Computed values

1. Σ3(22-1)/(001)[1-10] asymmetric tilt GB in diamond cubic Si: HSE06 (remark: not checked against measurements) grain boundary energy 0.637 J/m²
2. non-crystalline HfO2 with 6.7 surface OH groups per square nanometer, reaction O-H* + HfCp(NMe2)3 → O-Hf(C5H5)(NMe2)2* + HNMe2 (HfCp(NMe2)3 = (cyclopentadienyl)tris(dimethylamido)hafnium) at a full inhibitor layer of acetylacetone (enol) (bound by Hacac + OH* → C5H7O2* + H2O; 3.3 per nm²), less one molecule per cell,, surface cell area 1.19 nm², p = 10 Pa: transition-state theory on optB88-vdW//r²SCAN+rVV10 (remark: not checked against measurements; a surface atom is drawn up, over an unknown barrier; an unconfirmed saddle; one patch of a glass that a learned potential made; with estimated vibrations) Arrhenius activation energy of the reaction from the adsorbed state (250 °C) 1.34 eV, log10 of the rate constant of the reaction from the adsorbed state in s⁻¹ (250 °C) -2.3, log10 of the reverse rate constant in s⁻¹ (250 °C) 11.0, log10 of the reaction probability per collision (250 °C) -13.2
3. B2 ruthenium monoaluminide, rhenium incorporated on the aluminum sublattice: PBEsol (remark: not checked against measurements) isotropic principal value of the elastic dipole (positive if it expands the crystal) 2.9 eV
4. H-covered GaN(0001) surface with (2×2) periodicity and N adatoms, reaction Ga(CH3)3(g) + H* → Ga(CH3)2* + CH4(g) (exchange with a surface group; the molecule's C atom bonds to the surface group's H atom, and the rest of the molecule stays on the surface) at a surface N adatom, 1.05 nm² simulation cell: r²SCAN+rVV10 Bader charge of the reacting N atom at the transition state -1.55 e, Bader charge of the reacting H atom at the transition state 0.34 e, Bader charge of the reacting Ga atom at the transition state 1.41 e, Bader charge of the reacting C atom at the transition state -0.43 e
5. Al(C2H5)2Cp adsorbed on Al/Sc-terminated Al3Sc(111): r²SCAN+rVV10//rev-vdW-DF2 (remark: the same calculation in rev-vdW-DF2 missed its lab check on binding energies) harmonic free energy of adsorption at 10 Pa (200 °C) -0.20 eV, harmonic free energy of adsorption at 10 Pa (300 °C) 0.12 eV, harmonic free energy of adsorption at 10 Pa (400 °C) 0.44 eV
6. Mo(110) (clean surface), ordered monolayer of the sulfonic acid C4H10O3S (R-SO3H → RSO3* + ½ H2, R = butyl), packing density 3.58 molecules/nm², 1 per supercell: rev-vdW-DF2 number of gauche bonds in the tails 0 per cell, mean number of bonds to the surface 3 per molecule, mean bond length from the molecule's O to the surface's Mo 2.26 Å
7. bare (010) surface of NiSi (space group Pnma, b < a and b < c), O atom (in C5CrO5; bonded to C; one of 4 alike) of reacted Cr(CO)6 (split into C5CrO5 (on Ni and Si) and CO (on Ni)), adsorbed at an areal density of 0.89/nm²: PBEsol ΔSCF on r²SCAN+rVV10 geometries (remark: not checked against measurements; the thin slab distorts; the surface is metastable, as it has a lower form; other products may be lower) core-level O 1s binding-energy shift (relative to O bonded to C in gaseous Cr(CO)6, after adding the adsorbate-free surface's work function) -2.63 eV
8. adatom of Se on the S face of free-standing Janus 2H-MoSSe monolayer: HSE06 (remark: such sites, shapes and spins missed their lab check) net spin moment (charge +1) 1 μB, net spin moment (charge 0) 0.0 μB
9. bare Cu(111) vs. the (0001) face of β-Si3N4 with 6.0 OH and 6.0 NH per nm², initial uptake of HfCl4 after the inhibitor pyridine (100 Pa; a layer with a one-molecule gap in each cell wherever it stays), p_precursor = 10 Pa: transition-state theory on rev-vdW-DF2//r²SCAN+rVV10 (no better than guessing on published processes) (remark: this method missed its lab check on sticking probabilities; first steps on ideal surfaces, not a film's selectivity; the limits are for a further step that takes 1 s or no time; the slab has a lower form; this approach missed its lab check on selectivity; uptake on Cu(111) is rough; uptake on hydroxylated Si3N4 may be too low) lower limit of log10 of the uptake rate on Cu(111) over that on hydroxylated Si3N4 (150 °C) -8.8, lower limit of log10 of the uptake rate on Cu(111) over that on hydroxylated Si3N4 (250 °C) -1.8, lower limit of log10 of the uptake rate on Cu(111) over that on hydroxylated Si3N4 (350 °C) -3.3, upper limit of log10 of the uptake rate on Cu(111) over that on hydroxylated Si3N4 (150 °C) 9.2, upper limit of log10 of the uptake rate on Cu(111) over that on hydroxylated Si3N4 (250 °C) 8.4, upper limit of log10 of the uptake rate on Cu(111) over that on hydroxylated Si3N4 (350 °C) 7.7
10. clean (0001) face of Al2O3 in the alpha phase, surface Al atom (bonded to 5 O; 0.7 Å below the adsorbate-free surface's top heavy atom) beside reacted AlEt3 (split into C2H5Al (on O) and 2 × C2H5 (on Al)), adsorbed at an areal density of 0.73/nm²: r²SCAN ΔSCF on r²SCAN+rVV10 geometries (remark: its lab check passed, but had no case like this; its calibration, in a metal, may not carry over; other products may be lower) core-level Al 2p3/2 binding energy (from the vacuum level of the adsorbate-free surface, calibrated to one measured line) 78.68 eV
11. the gas-phase dissociation HfF4(CO) → HfF4 + CO: ωB97M-V//ωB97X-D3(BJ) (remark: not checked against measurements) bond dissociation energy at 0 K 0.30 eV
12. a Ga dangling bond (backed by three N) with added Cl near the interface of Al2SiO5 on GaN(0001), 0.8 Å into the GaN from interface 1, the Ga face, (0001), of GaN against Al2SiO5: HSE06 (remark: one site in one model; the site was built around H, so may be tight; a lower structure may be missing; the passivant also bonds to other atoms; not checked against measurements) binding energy (positive if bound) relative to a free Cl atom (charge 0 before and after) 2.45 eV, binding energy (positive if bound) relative to a free Cl atom (Fermi level at mid-gap of GaN) 1.14 eV, binding energy (positive if bound) relative to a free Cl atom (Fermi level at the CBM of GaN) 2.45 eV
13. HfO2:Er (Pca2₁, 6.25% cation-site substitution, 1.56% of O sites vacant for charge balance), cell and ions relaxed to zero stress, single Hf30Er2O63 SQS cell, single-domain state, 1 along the long axis, 3 along P measured from the fluorite phase: HSE06 (remark: not checked against measurements) piezoelectric constant e33 -1.19 C/m², piezoelectric constant e31 -1.61 C/m², piezoelectric constant e32 -1.33 C/m², piezoelectric constant e15 -0.26 C/m², piezoelectric constant e24 0.51 C/m²
14. fluorinated wurtzite ZnO(10-10), with 11.9 F per nm², Cl atom (in ClMoO2; bonded to Mo) of reacted MoO2Cl2 (split into ClMoO2 (on F, O and Zn) and Cl (on Zn)), adsorbed at an areal density of 0.75/nm²: PBEsol ΔSCF on r²SCAN+rVV10 geometries (remark: not checked against measurements; the surface is metastable, as it has a lower form; other products may be lower) core-level Cl 2p3/2 binding-energy shift (relative to Cl bonded to Mo in gaseous MoO2Cl2) -0.90 eV
15. a-InGaZnO4 (low density, 5.24 g/cc), O atom (neighbours Ga at 1.90 Å (which has 4 O), Ga at 1.90 Å (5 O), Zn at 2.03 Å (5 O), Zn at 2.23 Å (4 O); 3.82 Å from the defect) at an O vacancy holding two H (charge 0; as two H on metals; the missing O was bonded to 2 In and 2 Zn; nearest metals In at 1.9 Å, In at 2.2 Å, Zn at 2.3 Å, Zn at 2.3 Å and Ga at 3.4 Å): r²SCAN ΔSCF (remark: not checked against measurements; a learned potential made the glass) core-level O 1s binding-energy shift (relative to its element's mean in the defect-free film) 0.45 eV
16. tungsten monocarbide in No. 187, self-supporting film (orientation (11-20), thickness 0.73 nm), 5-monolayer film, J ∥ [0001], 300 K: PBEsol on rescaled r²SCAN geometries (remark: not checked against measurements; functionals differ widely on its moments) ballistic conductance per width 5.68 G₀/nm, ballistic conductance per cross-sectional area 0.606 ×10¹⁵ S/m², ratio to the bulk's ballistic conductance per area 2.47, ratio to the bulk's conductivity (at the same constant relaxation time) 1.81
17. gas-phase reaction Mo(CO)5 + Si(OH)(NH2)3 → MoH(OSi(NH2)3)(CO)5, second reactant: a molecular model of a silanol on nitride; surface modeled: silicon nitride: transition-state theory with Eckart tunneling on ωB97M-V//ωB97X-D3(BJ) (remark: not checked against measurements; the pair has a much lower bound form, so the molecule may stay on the site instead) log10 of the reaction probability per collision (100 °C, high-pressure limit) -16.5, log10 of the reaction probability per collision (200 °C, high-pressure limit) -14.4, log10 of the reaction probability per collision (300 °C, high-pressure limit) -12.9, log10 of the reaction probability per collision (400 °C, high-pressure limit) -11.9
18. tantalum heminitride in No. 162, interstitial chlorine (Cl_i) diffusion, at rest Cl takes a site of N and pushes that atom out, in the slowest direction, along [001]: r²SCAN + harmonic transition-state theory (remark: not checked against measurements; the lowest interstitial has a host atom off its site, which may take a high barrier to reach; the small cell strains the saddle, raising its energy; most of the impurity would be trapped at vacancies, so a measured diffusivity would be lower; reaching this path from the most stable site may cost more) log10 of the diffusivity in m²/s (100 °C) -32.8, log10 of the diffusivity in m²/s (400 °C) -21.1, log10 of the diffusivity in m²/s (800 °C) -15.7, activation energy of diffusion (Arrhenius slope at 400 °C) 1.93 eV, log10 of the diffusion prefactor D0 in m²/s (400 °C) -6.6
19. adsorbate-free MgO(100), reaction Mg(acnac)2* + 2 H* (on O) → Mg vacancy holding 2 H + Mg(acnac)2(g) (acnac = 4-iminopent-2-en-2-olate) at a top Mg atom (originally bonded to 5 O), in-plane supercell area: 1.41 nm2: rev-vdW-DF2//r²SCAN+rVV10 (remark: not checked against measurements) desorption energy of the etch product 2.34 eV
20. amorphous SiO2 with 4.1 F per nm², band of the symmetric Si-F stretch of F bonded to Si (one mode per cell), 1.5 nm² cell: r²SCAN+rVV10 (remark: not checked against measurements; one small patch, and a learned potential made the glass) infrared intensity (per cell, field normal to the surface) 3.2 km/mol
21. the gas-phase dissociation AlCpMe2 → AlMe2 + Cp: B2GP-PLYP-D3(BJ)//ωB97X-D3(BJ) (remark: not checked against measurements) bond dissociation energy at 0 K 3.38 eV
22. surface step RuOF4* + B* → RuOF3* + BF* on the (0001) face of ruthenium: RPBE//rev-vdW-DF2 (remark: a lower path, on which other bonds change too, may exist) activation barrier from the separately adsorbed reactants 1.01 eV
23. gas-phase ligand-exchange reaction CrO2Cl2 + Zn(C2H5)2 → CrO2(C2H5)Cl + Zn(C2H5)Cl: ωB97M-V//ωB97X-D3(BJ) (remark: not checked against measurements) activation enthalpy at 298 K (from separated reactants, singlet path) 27.5 kJ/mol
24. a-In–Ga–Zn–O with cation ratio In:Ga:Zn = 2:1:3, O atom (bonded to 4 Zn at 1.94 to 1.97 Å), defect-free, melt-quenched sample 1: LAK on r²SCAN geometries (remark: such values missed their lab check; a learned potential made the glass) quadrupole coupling C_Q of ¹⁷O -1.62 MHz
25. polar orthorhombic (Pca21) Hf0.5Zr0.5O2 with C on 3.12% of the cation sites, stress-free, one quasi-random Zr16Hf15CO64 cell, single domain, axis 1 the long one and 3 along the polarization as counted from fluorite: HSE06 (remark: not checked against measurements) piezoelectric constant d33 -0.9 pm/V, piezoelectric constant d31 -4.1 pm/V, piezoelectric constant d32 -2.0 pm/V, piezoelectric constant d15 -3.9 pm/V, piezoelectric constant d24 5.4 pm/V, piezoelectric constant d33,f of a clamped film (along c) -2.62 pm/V
26. elementary step CH3NCH* + * → CH3NC* + H* on Cu(111): rev-vdW-DF2 (remark: this method missed its lab check) activation barrier from the adsorbed reactant 0.95 eV
27. diamond-cubic germanium in No. 227, substitutional tungsten dopant, ground-state structure at each charge state q: DD-r²SCAN (remark: the spin is unsure) relaxation volume (charge -1, Fermi level at the valence band top) 4.5 Å³, relaxation volume (charge -1, Fermi level at the conduction band bottom) -3.2 Å³, slope of the formation energy with tensile biaxial strain in the (001) plane (charge -1, Fermi level at the valence band top, minimum over orientations) -37 meV/%, slope of the formation energy with tensile biaxial strain in the (001) plane (charge -1, Fermi level at the valence band top, maximum over orientations) -7 meV/%, slope of the formation energy with tensile strain under uniaxial stress along [110] (charge -1, Fermi level at the valence band top, minimum over orientations) -18 meV/%, slope of the formation energy with tensile strain under uniaxial stress along [110] (charge -1, Fermi level at the valence band top, maximum over orientations) -4 meV/%
28. hydrogen interstitial defect in a-Ga-Zn-O, Ga/Zn = 5/1, in charge state +1, bonded as H–O(Ga)2 with O–Ga distances 1.95, 1.99 Å, next O 2.08 Å from H: r²SCAN (remark: a learned potential made the glass; this method's wavenumbers just missed their lab check) harmonic O-H stretch wavenumber 3530 cm-1, O-H bond length 0.977 Å, Bader charge of H 0.61 e
29. uncoated Cu2O(111) substrate, ordered monolayer of the amine C8H19N (R-NH2 → RNH2*, R = octyl), packing density 3.23 molecules/nm², 1 per supercell: optB88-vdW on rev-vdW-DF2 geometries (remark: not checked against measurements; a non-stoichiometric surface may be more stable; includes a rearrangement of the surface) reaction energy per molecule (from the uncoated surface and the gas, negative if favourable) -2.56 eV
30. bare TiN(100), etch step SF6(g) → 2 F (each on 1 Ti) + SF4 (on 1 Ti), where the SF4 is held only through its F, with no bond from its S to the surface (SF6 breaking its S-F bond), 1.16 nm² cell: r²SCAN+rVV10 (remark: not checked against measurements) reaction energy (from the separated reactants to the product) -5.77 eV
31. the reaction WCl6* + AlH2* → WCl5* + AlH2Cl* on W(110): RPBE//rev-vdW-DF2 (remark: only an estimate, as no saddle converged) activation barrier from the separately adsorbed reactants 0.34 eV
32. organosilicate glass (SiCOH) with CH3/Si = 1/3 (Si30C10O55H30 model), one HF molecule, at rest in the lowest-energy site of one cell, centered 2.62 Å from the nearest atom of the pristine glass, shortest contact H–O 1.67 Å: r²SCAN+rVV10 (remark: the glass is a bond-switching model) harmonic wavenumber of the guest with the glass held still (highest mode) 3510 cm-1, harmonic wavenumber of the guest with the glass held still (2nd highest mode) 760 cm-1, harmonic wavenumber of the guest with the glass held still (3rd highest mode) 660 cm-1, harmonic wavenumber of the guest with the glass held still (4th highest mode) 190 cm-1, harmonic wavenumber of the guest with the glass held still (5th highest mode) 70 cm-1, harmonic wavenumber of the guest with the glass held still (6th highest mode) 50 cm-1